Computed values

ωB97X-D3(BJ) run on gaseous Hf(SH)3⁻, singlet, rearranged, anion of: tris(sulfanyl)hafnium finished: zero-point energy = 0.672 eV, lowest harmonic wavenumber = 84 cm-1, highest harmonic wavenumber = 2744 cm-1
ωB97X-D3(BJ) run on gaseous OsCl3⁻, quintet, anion of: osmium trichloride finished: zero-point energy = 0.066 eV
ωB97X-D3(BJ) run on gaseous Al(OAc)3⁻, doublet, rearranged, anion of: tris(acetato)aluminium (remark: the ion is at best metastable) finished: zero-point energy = 4.216 eV
ωB97X-D3(BJ) run on gaseous Ni(CO)3(N2)⁺, doublet, cation of: tricarbonyl(dinitrogen)nickel finished: zero-point energy = 0.813 eV
ωB97X-D3(BJ) run on gaseous SnH3F⁻, doublet, anion of: fluorotrihydridotin finished: zero-point energy = 0.506 eV, lowest harmonic wavenumber = 298 cm-1, highest harmonic wavenumber = 1777 cm-1
ωB97X-D3(BJ) run on gaseous MoBr2(CO)2, name: dibromodicarbonylmolybdenum finished: zero-point energy = 0.489 eV, lowest harmonic wavenumber = 51 cm-1, highest harmonic wavenumber = 2146 cm-1
ωB97X-D3(BJ) run on gaseous InCl2(AsH3)⁺, singlet, cation of: (arsine)dichloroindium finished: zero-point energy = 0.752 eV, lowest harmonic wavenumber = 48 cm-1, highest harmonic wavenumber = 2398 cm-1
ωB97X-D3(BJ) run on gaseous dmp⁻, singlet, anion of: 3-dimethylaminopropyl radical finished: zero-point energy = 4.403 eV
ωB97X-D3(BJ) run on gaseous Cu(CO)2⁺, singlet, cation of: dicarbonylcopper finished: zero-point energy = 0.416 eV, lowest harmonic wavenumber = 50 cm-1, highest harmonic wavenumber = 2364 cm-1
ωB97X-D3(BJ) run on gaseous Mg(OMe), name: methoxomagnesium finished: zero-point energy = 1.116 eV, lowest harmonic wavenumber = 93 cm-1, highest harmonic wavenumber = 3033 cm-1
ωB97X-D3(BJ) run on gaseous GeF2Cl⁻, singlet, anion of: chlorodifluorogermyl radical finished: zero-point energy = 0.126 eV
ωB97X-D3(BJ) run on gaseous MnO2Cl, name: chlorodioxomanganese (remark: a ground state's spin is unsure) finished: zero-point energy = 0.208 eV
ωB97X-D3(BJ) run on gaseous CuCl(NH3)⁺, doublet, cation of: amminechlorocopper finished: zero-point energy = 1.094 eV, lowest harmonic wavenumber = 31 cm-1, highest harmonic wavenumber = 3555 cm-1
ωB97X-D3(BJ) run on gaseous GeCl2⁻, doublet, anion of: germanium dichloride finished: zero-point energy = 0.046 eV
ωB97X-D3(BJ) run on gaseous H2SO4⁺, doublet, cation of: sulfuric acid finished: zero-point energy = 1.004 eV, lowest harmonic wavenumber = 187 cm-1, highest harmonic wavenumber = 3672 cm-1
ωB97X-D3(BJ) run on gaseous SiMe(OEt)2⁺, singlet, cation of: diethoxo(methyl)silicon finished: zero-point energy = 4.933 eV